Simulation summary

| compound | symmetry | theory | result |
|---|---|---|---|
| monoclinic Lu₄MnS₇ | Cm, #8 | r2SCAN | first-neighbor distance r(Mn–S) 2.53 Å; first-neighbor distance r(Lu–S) 2.60 Å |
| Hf2Co5AlB2 | P4/mbm | r2SCAN | first-neighbor distance r(Co–B) 2.08 Å; first-neighbor distance r(Hf–B) 2.51 Å; first-neighbor distance r(Co–Al) 2.52 Å |
| orthorhombic Cs₂CoBr₄Cl₂ | Immm, #71 | r2SCAN+U+rVV10 | first-neighbor distance r(Co–Cl) 2.28 Å; first-neighbor distance r(Co–Br) 2.50 Å; first-neighbor distance r(Cs–Cl) 3.56 Å |
| monoclinic calcium metaphosphate | P2₁/c, #14 | r2SCAN | first-neighbor distance r(P–O) 1.48 Å; first-neighbor distance r(Ca–O) 2.34 Å |
| tetragonal TiTaNiAu | P4mm, #99 | r2SCAN | first-neighbor distance r(Ta–Ni) 2.58 Å; first-neighbor distance r(Ti–Au) 2.71 Å |
| Tl2Hg2PdBr8 | C2/m | r2SCAN+rVV10 | first-neighbor distance r(Pd–Br) 2.45 Å; first-neighbor distance r(Hg–Br) 2.47 Å; first-neighbor distance r(Tl–Br) 3.34 Å |
| tetragonal SrZnSb₂ | P4/nmm, #129 | r2SCAN+rVV10 | first-neighbor distance r(Zn–Sb) 2.75 Å; minimum Sb–Sb interatomic distance 3.10 Å; first-neighbor distance r(Sr–Sb) 3.41 Å |
| tetragonal KVCl₄ | I4₁/amd, #141 | r2SCAN+U+rVV10 | first-neighbor distance r(V–Cl) 2.23 Å; first-neighbor distance r(K–Cl) 3.13 Å |
| tetragonal V₄RuGa | P4/mmm, #123 | r2SCAN | minimum V–V interatomic distance 2.56 Å; first-neighbor distance r(V–Ru) 2.62 Å; first-neighbor distance r(V–Ga) 2.64 Å |
| monoclinic Cs₂Rb₃InCl₆ | C2/m, #12 | r2SCAN+rVV10 | first-neighbor distance r(Rb–Cl) 3.23 Å; first-neighbor distance r(In–Cl) 3.26 Å; first-neighbor distance r(Cs–Cl) 3.38 Å |
| tetragonal YMg₂Ga₉ | P4/mmm, #123 | r2SCAN | minimum Ga–Ga interatomic distance 2.87 Å; first-neighbor distance r(Mg–Ga) 2.89 Å; first-neighbor distance r(Y–Ga) 2.95 Å |
| orthorhombic La₄NiSn₈ | Pmm2, #25 | r2SCAN | first-neighbor distance r(Ni–Sn) 2.52 Å; minimum Sn–Sn interatomic distance 2.91 Å; first-neighbor distance r(La–Sn) 3.31 Å |
| BaCaLa2Ni | P4/mmm | r2SCAN | first-neighbor distance r(La–Ni) 2.79 Å; first-neighbor distance r(Ca–Ni) 3.01 Å; first-neighbor distance r(Ba–Ca) 3.95 Å |
| tetragonal ScHf₂P₂ | P4/mbm, #127 | r2SCAN | first-neighbor distance r(Hf–P) 2.67 Å; first-neighbor distance r(Sc–P) 2.71 Å |
| monoclinic C₃H₉ClOPdS | P2₁/c, #14 | r2SCAN+rVV10 | first-neighbor distance r(H–C) 1.09 Å; first-neighbor distance r(O–S) 1.48 Å; first-neighbor distance r(Pd–C) 2.03 Å; first-neighbor distance r(Pd–Cl) 2.38 Å |
| monoclinic Ba₂MgIn₂Sb₄ | C2/m, #12 | r2SCAN+rVV10 | first-neighbor distance r(In–Sb) 2.85 Å; first-neighbor distance r(Mg–Sb) 3.13 Å; first-neighbor distance r(Ba–Sb) 3.44 Å |